First-principles data

zinc-blende InP (F-43m), O on P's site next to Si on In's site, charge +2, Cs symmetry, local vibrational mode: the 5th highest of 7 found about its light atoms, in a phonon gap / DFT-r2SCAN (remark: the defect has a further local mode, which wasn't calculated) / share of the mode's kinetic energy (on a P 2.40 Å from the defect's Si): 0.50 / share of the mode's kinetic energy (on the defect's O): 0.12 / share of the mode's kinetic energy (on a P 2.32 Å from the defect's Si, the higher in share of 2 such): 0.09 / share of the mode's kinetic energy (on a P 2.32 Å from the defect's Si, the lower in share of 2 such): 0.08 / share of the mode's kinetic energy (on the defect's Si): 0.04
zinc-blende AlAs (F-43m), C on As's site next to a vacancy of As, charge +2, Cs symmetry, local vibrational mode: the highest of 8, mainly a stretch of Al-C / DFT-r2SCAN (remark: the structure may be metastable in r2SCAN) / share of the mode's kinetic energy (on the defect's C): 0.80 / share of the mode's kinetic energy (on an Al 1.95 Å from the defect's C): 0.16 / angle of the motion from a ⟨111⟩ direction (for the defect's C): 27 degrees
zircon (ZrSiO4), P_{Si}-N_{O} associate, charge -2, Cs symmetry, local vibrational mode: the 2nd highest of 3, in a phonon gap / DFT-r2SCAN / share of the mode's kinetic energy (on an O 1.62 Å from the defect's P, the higher in share of 2 such): 0.28 / share of the mode's kinetic energy (on an O 1.62 Å from the defect's P, the lower in share of 2 such): 0.28 / share of the mode's kinetic energy (on the defect's P): 0.27 / angle of the motion from the c axis (for the defect's P): 90 degrees
MgO (Fm-3m), B on Mg's site next to Sc on Mg's site, charge -1, Cs symmetry, local vibrational mode: the only one, mainly a stretch of O-B / DFT-r2SCAN / share of the mode's kinetic energy (on the defect's B): 0.53 / share of the mode's kinetic energy (on an O 1.38 Å from the defect's B): 0.44 / angle of the motion from a ⟨111⟩ direction (for the defect's B): 26 degrees
hexagonal gallium(III) nitride, N_{i}-Al_{Ga} associate, charge +3, C3v symmetry, local vibrational mode: the 2nd highest of 6, 2-fold degenerate / DFT-r2SCAN (remark: may lie within the host's longitudinal optical band) / share of the mode's kinetic energy (on an N 1.86 Å from the defect's Al, the highest in share of 3 such): 0.19 / share of the mode's kinetic energy (on an N 1.86 Å from the defect's Al, the 2nd highest in share of 3 such): 0.19 / share of the mode's kinetic energy (on the defect's Al): 0.19 / share of the mode's kinetic energy (on an N 1.86 Å from the defect's Al, the 3rd highest in share of 3 such): 0.19
HfZrO4 (Pc), N on O's site next to Sr on Hf's site, polar orthorhombic phase, Hf and Zr in alternate (001) planes, charge +2, at a 3-fold site of O, C1 symmetry, local vibrational mode: the 2nd highest of 2, an asymmetric O-N-O stretch / DFT-r2SCAN / share of the mode's kinetic energy (on the defect's N): 0.61 / share of the mode's kinetic energy (on an O 1.36 Å from the defect's N): 0.22 / share of the mode's kinetic energy (on an O 1.34 Å from the defect's N): 0.13
α-SnO (P4/nmm), F on O's site next to N on O's site, charge 0, C2 symmetry, local vibrational mode: the only one / DFT-r2SCAN / share of the mode's kinetic energy (on the defect's N): 0.70 / share of the mode's kinetic energy (on a nearby O, the higher in share of 2 such): 0.10 / share of the mode's kinetic energy (on a nearby O, the lower in share of 2 such): 0.10 / angle of the motion from the c axis (for the defect's N): 73 degrees
zinc-blende GaAs (F-43m), Si on Ga's site next to Zn on Ga's site, charge 0, Cs symmetry, local vibrational mode: the 2nd highest of 3 / DFT-r2SCAN / share of the mode's kinetic energy (on the defect's Si): 0.81 / share of the mode's kinetic energy (on an As 2.40 Å from the defect's Si, the highest in share of 3 such): 0.07 / share of the mode's kinetic energy (on an As 2.40 Å from the defect's Si, the 2nd highest in share of 3 such): 0.04 / share of the mode's kinetic energy (on an As 2.40 Å from the defect's Si, the 3rd highest in share of 3 such): 0.04 / angle of the motion from a ⟨100⟩ direction (for the defect's Si): 17 degrees
zincblende gallium(III) phosphide, point defect P_{i}, charge 0, Cs symmetry, local vibrational mode: the 3rd highest of 3 found about its light atoms, mostly of atoms other than the defect's P, in a phonon gap / DFT-r2SCAN / share of the mode's kinetic energy (on a P 2.10 Å from the defect's P): 0.67 / share of the mode's kinetic energy (on a nearby Ga, the higher in share of 2 such): 0.10 / share of the mode's kinetic energy (on a nearby Ga, the lower in share of 2 such): 0.10 / share of the mode's kinetic energy (on the defect's P): 0.03
sphalerite-type cadmium telluride, H_{i}-Cl_{Te} associate, charge 0, Cs symmetry, local vibrational mode: the 4th highest of 4 / DFT-r2SCAN / share of the mode's kinetic energy (on the defect's Cl): 0.86 / share of the mode's kinetic energy (on a Cd 2.63 Å from the defect's Cl, the higher in share of 2 such): 0.04 / share of the mode's kinetic energy (on a Cd 2.63 Å from the defect's Cl, the lower in share of 2 such): 0.04 / angle of the motion from a ⟨110⟩ direction (for the defect's Cl): 0 degrees
4H-silicon carbide, O_{i}-B_{Si} associate, 4H polytype, charge 0, C1 but nearly Cs symmetry, local vibrational mode: the 3rd highest of 3 / DFT-r2SCAN (remark: may lie within the host's longitudinal optical band) / share of the mode's kinetic energy (on a C 1.45 Å from the defect's O): 0.35 / share of the mode's kinetic energy (on the defect's B): 0.17 / share of the mode's kinetic energy (on the defect's O): 0.16 / share of the mode's kinetic energy (on a C 1.59 Å from the defect's B, the higher in share of 2 such): 0.11 / share of the mode's kinetic energy (on a C 1.59 Å from the defect's B, the lower in share of 2 such): 0.11
wurtzite zinc(II) oxide (P6_3mc, no. 186), Va_{Zn}-N_{O} associate, charge -2, Cs symmetry, local vibrational mode: the highest of 3 / DFT-r2SCAN / share of the mode's kinetic energy (on the defect's N): 0.86 / share of the mode's kinetic energy (on a Zn 1.90 Å from the defect's N, the higher in share of 2 such): 0.04 / share of the mode's kinetic energy (on a Zn 1.90 Å from the defect's N, the lower in share of 2 such): 0.04 / angle of the motion from the c axis (for the defect's N): 88 degrees
CuAu-I ordered InGaAs2 (P-4m2), Si on Ga's site next to a vacancy of In, In and Ga in alternate (001) planes (the real alloy is mostly random), charge 0, C1 symmetry, local vibrational mode: the highest of 3 / DFT-r2SCAN / share of the mode's kinetic energy (on the defect's Si): 0.83 / share of the mode's kinetic energy (on an As 2.40 Å from the defect's Si): 0.10 / share of the mode's kinetic energy (on an As 2.43 Å from the defect's Si): 0.04 / angle of the motion from the c axis (for the defect's Si): 55 degrees
c-indium(III) oxide, Si_{In}-Si_{In} associate, charge +2, C1 symmetry, local vibrational mode: the 2nd highest of 8 found about its light atoms, mainly a stretch of O-Si / DFT-r2SCAN (remark: further local modes may be missing) / share of the mode's kinetic energy (on an O 1.67 Å from the defect's Si): 0.40 / share of the mode's kinetic energy (on the defect's Si with the longer distance to its nearest O): 0.33 / share of the mode's kinetic energy (on an O 1.66 Å from the defect's Si): 0.09 / share of the mode's kinetic energy (on the defect's Si with the shorter distance to its nearest O): 0.06 / share of the mode's kinetic energy (on an O 1.68 Å from the defect's Si): 0.05 / share of the mode's kinetic energy (on an O 1.71 Å from the defect's Si): 0.03
diamond cubic Si (Fd-3m), Al on Si's site next to N on Si's site, charge -1, Cs symmetry, local vibrational mode: the 2nd highest of 2 / DFT-r2SCAN / share of the mode's kinetic energy (on the defect's N): 0.74 / share of the mode's kinetic energy (on a Si 1.80 Å from the defect's N, the higher in share of 2 such): 0.09 / share of the mode's kinetic energy (on a Si 1.80 Å from the defect's N, the lower in share of 2 such): 0.08 / share of the mode's kinetic energy (on the defect's Al): 0.07 / angle of the motion from a ⟨111⟩ direction (for the defect's N): 24 degrees
rhombohedral perovskite LAO, H_{i}-Hf_{Al} associate, charge +1, C1 symmetry, local vibrational mode: the 3rd highest of 4 / DFT-r2SCAN (remark: may depend on the cell's size and k-points) / share of the mode's kinetic energy (on an O 1.54 Å from the defect's H): 0.02 / angle of the motion from the c axis (for the defect's H): 74 degrees
diamond-cubic germanium (Fd-3m, no. 227), As_{Ge}-Al_{Ge} associate, at the measured lattice, charge 0, C3v symmetry, local vibrational mode: the highest of 2, 2-fold degenerate / DFT-r2SCAN / share of the mode's kinetic energy (on the defect's Al): 0.76 / share of the mode's kinetic energy (on a Ge 2.44 Å from the defect's Al, the highest in share of 3 such): 0.07 / share of the mode's kinetic energy (on a Ge 2.44 Å from the defect's Al, the 2nd highest in share of 3 such): 0.07 / share of the mode's kinetic energy (on a Ge 2.44 Å from the defect's Al, the 3rd highest in share of 3 such): 0.07
hexagonal La2O3 (P-3m1), Hf on La's site next to interstitial H, charge 0, at a 4-fold site of O, Cs symmetry, local vibrational mode: the highest of 5 / DFT-r2SCAN / share of the mode's kinetic energy (on the defect's H): 0.97 / angle of the motion from the c axis (for the defect's H): 90 degrees
α-aluminum oxide (R-3c, no. 167), Va_{Al}-N_{O} associate, charge -3, C1 symmetry, local vibrational mode: the only one / DFT-r2SCAN (remark: may lie within the host's longitudinal optical band) / share of the mode's kinetic energy (on the defect's N): 0.71 / share of the mode's kinetic energy (on an Al 1.83 Å from the defect's N, the higher in share of 2 such): 0.10 / share of the mode's kinetic energy (on an Al 1.83 Å from the defect's N, the lower in share of 2 such): 0.07 / angle of the motion from the c axis (for the defect's N): 52 degrees
tetragonal SrTiO3 (I4/mcm), vacancy of Ti next to interstitial H, charge -3, C1 but nearly Cs symmetry, local vibrational mode: the only one, mainly a stretch of O-H / DFT-r2SCAN (remark: the perfect host has unstable modes in r2SCAN) / share of the mode's kinetic energy (on the defect's H): 0.94 / share of the mode's kinetic energy (on an O 0.97 Å from the defect's H): 0.06 / angle of the motion from the c axis (for the defect's H): 87 degrees
2H-tungsten diselenide, P_{Se}-O_{Se} associate, 2H polytype, at the measured lattice, charge 0, C1 symmetry, local vibrational mode: the 4th highest of 7, mainly a stretch of W-P / DFT-r2SCAN / share of the mode's kinetic energy (on the defect's P): 0.85 / share of the mode's kinetic energy (on a W 2.40 Å from the defect's P): 0.09 / angle of the motion from the c axis (for the defect's P): 32 degrees
m-zirconium dioxide, N_{O}-Ga_{Zr} associate, charge +4, at a 3-fold site of O, C1 symmetry, local vibrational mode: the 2nd highest of 3, mainly a stretch of O-N / DFT-r2SCAN (remark: the structure may be metastable in r2SCAN) / share of the mode's kinetic energy (on the defect's N): 0.62 / share of the mode's kinetic energy (on an O 1.26 Å from the defect's N): 0.37
zincblende zinc(II) selenide (F-43m, no. 216), N_{Se}-In_{Zn} associate, charge 0, C3v symmetry, local vibrational mode: the 2nd highest of 2, 2-fold degenerate / DFT-r2SCAN / share of the mode's kinetic energy (on the defect's N): 0.93 / share of the mode's kinetic energy (on a Zn 2.00 Å from the defect's N, the highest in share of 3 such): 0.02 / share of the mode's kinetic energy (on a Zn 2.00 Å from the defect's N, the 2nd highest in share of 3 such): 0.02 / share of the mode's kinetic energy (on a Zn 2.00 Å from the defect's N, the 3rd highest in share of 3 such): 0.02
alpha-quartz GeO2 (P3121), Hf on Ge's site next to Si on Ge's site, charge 0, C1 symmetry, local vibrational mode: the 6th highest of 9, in a phonon gap / DFT-r2SCAN / share of the mode's kinetic energy (on the defect's Si): 0.33 / share of the mode's kinetic energy (on an O 1.63 Å from the defect's Si): 0.24 / share of the mode's kinetic energy (on an O 1.64 Å from the defect's Si): 0.20 / share of the mode's kinetic energy (on a nearby Ge, the higher in share of 2 such): 0.07 / share of the mode's kinetic energy (on a nearby Ge, the lower in share of 2 such): 0.07 / share of the mode's kinetic energy (on an O 1.61 Å from the defect's Si): 0.02